1. t-Hf$_{0.5}$Zr$_{0.5}$O$_{2}$:Pb (P42/nmc) with 6.25% Pb on the cation sublattice and 3.12% charge-compensating V_O on the O sublattice, fully relaxed, single Hf$_{15}$Zr$_{15}$Pb$_{2}$O$_{62}$ SQS: HSE06 on r2SCAN+rVV10 geometries (remark: the same calculation in r2SCAN+rVV10 missed its lab check; the tetragonal cell is distorted, and is tetragonal only on average) ΔE relative to the polar Pca2_1 phase 5.7 meV per formula unit
2. amorphous MgSiO3, reaction Mg-O + H2O → Mg-OH + H-O of one molecule with one Mg-O bond, at one 3.04 Å bond picked as typical, with the attacked Mg bonded to 5 O, and the leaving O to 2 Si at angles of 77° and 149° to the bond: rev-vdW-DF2 on r2SCAN+rVV10 geometries (remark: barely checked against measurements; a learned potential made the glass; other bonds change too; probably about 0.2 eV too low, to judge by coupled cluster on molecules; the search is unsure in glasses with a metal; the attacked bond doesn't fully break; counted from a lower form of the glass) transition-state energy relative to the gas-phase molecule and pristine glass 0.87 eV
3. underdense amorphous InGaZnO$_{4}$ of density 5.53 g/cm³, In atom (bonded to 6 O at 2.07 to 2.25 Å), quenched sample no. 5, free of defects: LAK on r2SCAN geometries (remark: such values missed their lab check, which had only other elements; a learned potential made the glass; the sign means little, as η is near 1) QCC C_Q for In-115 -151 MHz
4. peracetic acid (PAA) oxidation of the Si–Si bond of the Si model cluster SiH$_{2}$(OH)–Si(OH)$_{3}$ in aqueous solution, 3 extra explicit H2O, [etchant] = 1 M, multistep oxidation pathway: PBE0-D3(BJ)/SMD//B3LYP-D4 (remark: this method missed its lab check) Gibbs free energy of the reactant complex relative to the separated reactants at 25 °C 3.9 kJ mol⁻¹, G(TS1) − G(separated reactants) for Si–O formation at 25 °C 70.6 kJ mol⁻¹, relative Gibbs energy of the intermediate (bond unbroken, 25 °C, separated reactants = 0) 57.5 kJ mol⁻¹, Gibbs energy at 25 °C of the 2nd TS (forming bond Si–O, breaking bonds Si–Si and O–O) minus that of the separated reactants 57.1 kJ mol⁻¹, relative Gibbs energy of the post-reaction complex (25 °C, separated reactants as zero) -561.7 kJ mol⁻¹
5. non-crystalline Si$_{4}$O$_{5}$N$_{2}$, reaction Si-N + HF → Si-F + H-N of one molecule with one Si-N bond, at one 1.84 Å bond picked for a low product, with the attacked Si bonded to 3 O and 1 N, and the leaving N to 3 Si at angles of 110° and 142° to the bond, before the molecule comes: r2SCAN+rVV10 (remark: a learned potential made the glass) partial charge of the attacked silicon from Bader analysis 3.19 e, partial charge (Bader) on the leaving N -2.26 e
6. polar orthorhombic (Pca21) Hf0.5Zr0.5O2 with Sb on 12.5% of the cation sites and compensating vacancies on 3.12% of the O sites, stress-free, one quasi-random Hf14Zr14Sb4O62 cell: DFT-PBEsol (remark: not checked against measurements; uncertain, as one strain is very soft) B$_{H}$ 166 GPa, shear modulus (Voigt–Reuss–Hill average) 80 GPa
7. Si(110) terminated with one H per outermost Si atom, etch step I(g) → I (on its neighbour Si), with the surface's Si-Si parted (the first reaction of I• near the Si-Si chain bond of (*Si)(*SiH)2SiI), 1.25 nm² slab cell: HSE06-D3(BJ)//r2SCAN+rVV10 (remark: not checked against measurements; without the halogen atom's spin-orbit coupling) adsorption energy of the reactant in the initial state, negative when bound -0.54 eV, product energy with respect to the separated reactants -0.51 eV
8. reaction 6 AlH3(N(CH3)3)(g) + RhF6(g) → Rh(s) + 6 AlF(g) + 6 N(CH3)3(g) + 9 H2(g): r2SCAN+rVV10//rev-vdW-DF2 (remark: this method missed its lab check, putting depositions too far uphill) reaction energy (electronic) -4.38 eV, ΔG$_{rxn}$ (200 °C, each gas at 1 bar) -13.95 eV, ΔG$_{rxn}$ (300 °C, each gas at 1 bar) -15.81 eV, ΔG$_{rxn}$ (400 °C, each gas at 1 bar) -17.67 eV
9. gas-phase negative ion formation via e⁻ + GeClBr$_{3}$ → GeClBr$_{2}$ + Br⁻: PBE0-D3(BJ)//ωB97X-D3(BJ) (remark: not checked against measurements) 0 K thermochemical threshold energy -0.20 eV
10. gas-phase Cl-loss channel [ReO$_{2}$Cl$_{3}$]⁺ → [ReO$_{2}$Cl$_{2}$]⁺ + Cl: ωB97M-V//ωB97X-D3(BJ) (remark: not checked against measurements) reaction energy for dissociation at 0 K 0.38 eV
11. amorphous In$_{2}$O$_{3}$ (a-In$_{2}$O$_{3}$), O atom (bonded to 4 In; 3.39 Å from the defect) at interstitial H (charge -1; as H on metal; nearest metals In at 1.8 Å, In at 2.0 Å, In at 2.2 Å, In at 3.0 Å and In at 3.4 Å): HSE06 on r2SCAN geometries (remark: such values missed their lab check; a learned potential made the glass; usually not the lowest form at this charge; includes a lasting rearrangement of the glass; the sign means little, as η is near 1) ¹⁷O quadrupolar coupling constant C_Q -2.24 MHz
12. amorphous InGaZnO_x (In/Ga/Zn molar ratio 1/3/6), O atom (bonded to 2 Ga and 1 Zn; 3.04 Å from the defect) at an O vacancy (charge +2; the missing O was bonded to 1 Ga and 3 Zn; nearest metals Zn at 2.1 Å, Ga at 2.3 Å, Zn at 2.5 Å, Zn at 2.6 Å and Zn at 3.1 Å): HSE06 on r2SCAN geometries (remark: such values missed their lab check; a learned potential made the glass; includes a lasting rearrangement of the glass) ¹⁷O quadrupolar coupling constant C_Q 5.33 MHz
13. Si-Si oxidation in the Si(SiH$_{3}$)F$_{2}$-SiH$_{3}$ silicon cluster model by H$_{2}$SO$_{5}$(aq), 3 more explicit waters, c(etchant) = 1 mol/L, etchant preassembled, oxidation in multiple steps: LC-ωPBE-D3(BJ)/SMD//B3LYP-D4 (remark: this method missed its lab check; a structure keeps a stray imaginary mode) Gibbs free energy of the reactant complex relative to the separated reactants at 25 °C 19.1 kJ mol⁻¹
14. wurtzite beryllia, interstitial Li atom, charge state +1, free-carrier scattering neglected, defect concentration 1 × 10²⁰ cm⁻³: PBEsol (partly with r2SCAN force constants) + T-matrix and Boltzmann transport (remark: the same calculation in r2SCAN missed its lab check on dopants that give free carriers; the defect's scattering is probably a little low) average defect scattering rate of 3 THz phonons from the force-constant difference alone 0.092 ns⁻¹, average defect scattering rate of 4 THz phonons from the force-constant difference alone 0.32 ns⁻¹, average defect scattering rate of 6 THz phonons from the force-constant difference alone 1.7 ns⁻¹, average defect scattering rate of 8 THz phonons from the force-constant difference alone 5.8 ns⁻¹, average defect scattering rate of 12 THz phonons from the force-constant difference alone 51 ns⁻¹, average defect scattering rate of 16 THz phonons from the force-constant difference alone 87 ns⁻¹
15. H at an interstitial site in amorphous In-Ga oxide (In:Ga = 1:5 at. ratio), sample-averaged: HISS (remark: a learned potential made the glass; the activation energy is too high, to judge by measurements) long-range diffusion barrier relative to the most stable site, q = +1 1.54 eV
16. amorphous WO$_{3}$ surface bearing 4.1 OH groups per square nanometer, a model of the native oxide on W metal, reaction O-H* + MoO2Cl2 → O-MoO2Cl* + HCl at a full inhibitor layer of acetic acid (bound by AcOH + OH* → C2H3O2* + H2O; 3.4 per nm²), less one molecule per cell,, 1.46 nm² supercell, gas pressure 10 Pa: transition-state theory on r2SCAN+rVV10 (remark: not checked against measurements; one patch of a glass that a learned potential made; with estimated vibrations) Arrhenius activation energy referenced to the adsorbed state at 400 °C 0.83 eV, lg(A/s⁻¹) for the forward reaction of the adsorbed reactant, T = 400 °C 13.2, decadic logarithm of the rate coefficient in s⁻¹ for reaction out of the adsorbed state at 400 °C 7.0, common logarithm of the rate coefficient for the reverse process (per second) at 400 °C 11.1, log10 of the reaction probability at 400 °C -4.6
17. H-precovered 4H-SiC(000$\bar{1}$) surface with bilayer steps, bare only where the reaction needs open sites, reaction CH3* + H* → CH4(g) (recombinative desorption) at an atom of a step's edge and the lower terrace's nearest (Si-CH3 and C-H), in-plane supercell area 2.62 nm²: transition-state theory on HSE06-D3(BJ)//r2SCAN+rVV10 (remark: r2SCAN+rVV10 missed its lab check on barriers; a state with two lone dangling bonds may have a lower, spin-polarized form) common logarithm of the reaction rate constant over the barrier (s⁻¹) at T = 1100 °C 1.9, common logarithm of the reaction rate constant over the barrier (s⁻¹) at T = 1350 °C 3.7, common logarithm of the reaction rate constant over the barrier (s⁻¹) at T = 1600 °C 5.0
18. substrate-free HfO$_{2}$ film 8 cation layers thick, cut parallel to the (100) plane of the tetragonal P42/nmc crystal, indexed with a = 3.6 Å, b = 3.6 Å, c = 5.2 Å, coverage of 3 HF per 37 Å² on each surface: r2SCAN+rVV10 (remark: not checked against measurements; it may have no barrier to the lower form; sensitive to the arrangement of H; only metastable; the k-mesh can miss a band edge) EA (bulk band edge, mean of both faces) 2.65 eV
19. an extra Sn atom in amorphous AlN, charge +4, Fermi level at mid-gap, mean over cells' lowest sites: DFT (r2SCAN) (remark: not checked against measurements; a learned potential made the glass) formation energy with μ_Sn = E(bulk Sn) 5.21 eV, solution energy relative to an isolated Sn atom 2.08 eV
20. AlMo$_{3}$ (space group Pm$\bar{3}$n, #223), Mo_Al-V_Al pair: PBEsol + transition-state theory with r2SCAN vibrations (remark: the same calculation in r2SCAN missed its lab check on diffusion in compounds) log10 of the defect diffusion coefficient in cm²/s at 300 °C -33.1
21. Sc at the Σ3 (111)[1-10] symmetric tilt grain boundary in bcc Mo, substituting for Mo, 1.45 solute atoms per nm²: LAK + Landauer transport (remark: the same calculation in r2SCAN missed its lab check on pure metals' clean boundaries; may not be converged) added area-specific resistance vs. the undoped boundary -0.001 fΩ m², RA 0.806 fΩ m², R̄ 48.4 %, area-normalized Landauer conductance 0.5998 ×10¹⁵ S/m²
22. TiO$_{2}$ (rutile phase, 8-f.u. supercell, 1 Ti replaced with Ce), stress-free, space group Cm, the ideal rutile cell's axes a ≤ b, single domain at 0 K and fixed strain: r2SCAN+rVV10 with PBEsol's Born charges and ε∞ (remark: this method missed its lab check; functionals disagree on how polar it is; the cell is polar, so this may be a frozen ferroelectric's response; its symmetry isn't settled; undoped rutile TiO2 comes out much too soft) large-signal permittivity along c over ±1 MV/cm 170, induced polarization P$_{ind}$ at E = 1 MV/cm (along c, stiffer polarity) 13.11 μC/cm2, volumetric energy density stored at a c-axis bias of 1 MV/cm of the stiffer polarity 6.00 J/cm³, field-induced polarisation along c at 1 MV/cm, softer sense 16.83 μC/cm2, c-axis energy storage density (ESD) at 1 MV/cm for the softer polarity 8.15 J/cm³
23. monoclinic HfO$_{2}$ (P21/c) alloyed with Lu and Nb at 3.12% and 3.12% of the metal sites, respectively, fully relaxed, single Hf$_{30}$LuNbO$_{64}$ SQS: DFT-PBEsol average low-frequency dielectric constant at constant strain 18.6, minimum principal static dielectric constant (clamped, constant strain) 15.2, intermediate principal value of the clamped static dielectric tensor 19.3, maximum principal value of the clamped static dielectric tensor (constant strain) 21.4
24. 1T-Nb$_{2}$CS$_{2}$, r2SCAN-relaxed structure: LAK + Boltzmann transport with a constant mean free path (remark: the same calculation in r2SCAN missed its lab check; without dispersion, so weakly bound layers or chains may lie too far apart; so anisotropic that a polycrystal's value can lie far from the mean; numerically unsure, as it hardly conducts in one direction) weak-field ordinary Hall coefficient at 295 K with the magnetic field along the a axis -4.78 ×10⁻¹⁰ m³/C, low-field ordinary Hall coeff. (295 K, B ∥ c, n-type negative) -4.92 ×10⁻¹⁰ m³/C, ordinary Hall effect (OHE) coefficient averaged over orientations at 295 K (weak field, negative for electrons) -4.83 ×10⁻¹⁰ m³/C